First-principles data

r²SCAN+rVV10 run on Sn3Se2S4 (#164), temperature: 300 finished: lattice contribution to the thermal conductivity at 300 K, maximized over direction (Boltzmann equation, r2SCAN functional) = 12.10 W m⁻¹ K⁻¹, Tr(κ_L)/3 of the isotopically pure material at 300 K (BTE, r2SCAN functional) = 8.40 W m⁻¹ K⁻¹, τ_4ph⁻¹/τ_tot⁻¹ for heat-carrying modes (r2SCAN-BTE, T = 300 K) = 5 %, κ-weighted median phonon MFP (r2SCAN, BTE, 300 K) = 43.7 nm
r²SCAN run on Li2NiZnGa2 (#164) finished: density ρ = 6.01 g/cc, E_compound − E_competing phases = 66 meV/atom, cohesive energy E_c = 2.79 eV per atom, electronic density of states at the Fermi level N(E_F) = 0.26 per eV per atom
r²SCAN+rVV10 run on HgInGaSe2 (#156) finished: formation enthalpy = -0.5 eV per atom
r²SCAN, of the electrons alone, at long wavelengths run on CH2N2 (#43) finished: n = 1.982, birefringence Δn = 0.065
GW (G0W0 from r²SCAN) run on HfZrO4 (Pc) finished: calculated band gap = 6.0 eV
r²SCAN run on Y4NiCu3Si4 (#6) finished: formation enthalpy = -0.7 eV per atom
r²SCAN+rVV10 run on TaMoTe4 (#160) finished: maximum on-site magnetic moment = 0.36 μ_B, saturation magnetic polarisation J_s = 0.05 T, Fermi-level spin polarization magnitude = 8 %, energy advantage of parallel spin alignment over the best alternative arrangement = 0.0 meV per magnetic atom
r²SCAN+rVV10 run on LiAlSnTe4 (I-4) finished: total magnetic moment per atom = 0.0 Bohr magnetons per atom
r²SCAN run on AcSbO4 (#88) finished: volume = 16 Å³ per atom
r²SCAN run on Hf5GaSn3 (#193) finished: formation enthalpy = -0.5 eV per atom
r²SCAN+rVV10 run on LiLaSnSe4 (#40) finished: total magnetic moment per atom = 0.0 Bohr magnetons per atom
rev-vdW-DF2 run on Ga2AsSeCl (#31) finished: density ρ = 4.31 g/cc, E_compound − E_competing phases = 9 meV/atom
r²SCAN run on Pd2CuZn (P4/mmm) finished: ħω_p (r²SCAN) = 5.76 eV, 300 K resistivity of 8-nm-wide square nanowires calculated with the r²SCAN functional = 29.3 uOhm cm, phonon contribution to the resistivity at 77 K (Ziman formula, r2SCAN meta-GGA) = 0.53 uOhm cm, electron transport lifetime τ_tr at 300 K (Drude model, r2SCAN) = 48.8 fs, ratio of the largest to the smallest principal resistivity calculated with r2SCAN = 1.1, phonon-limited resistivity at 300 K along the most conductive direction (r2SCAN) = 2.93 uOhm cm
phonons alone in r²SCAN, at 300 K run on CaIn3 (#221) finished: r2SCAN electron mean free path at 300 K = 9.5 nm
a learned potential, which relaxed it where DFT didn't run on LiNbAl2 (#123) finished: volume after relaxation with a machine-learning potential only = 16.38 Å³ per atom, ML-potential formation energy at its own relaxed geometry = -0.211 eV per atom, MLIP hull distance at the MLIP-optimized geometry = 108 meV/atom
r²SCAN+rVV10 run on RbGeBr3 (R3c) finished: total magnetic moment per atom = 0.0 Bohr magnetons per atom